First-principles data

compound, space group, method, remark, enthalpy of mixing ΔH_mix from the I-42d end members Hg2SeTe and Hg2STe [meV/atom]
Hg4SeSTe2, C2, PBEsol+D3, doubtful: it includes the strain energy of another functional's geometry, 0.633
ordered HgSe0.375S0.125Te0.5, C2, optPBE-vdW, -, 0.878